crystal; symmetry; system; functional; calculated smallest direct gap [eV]
CsCd4P2As; P4/mmm; on the lattice of CsMg4P2As; PBEsol+D3(BJ); 0.380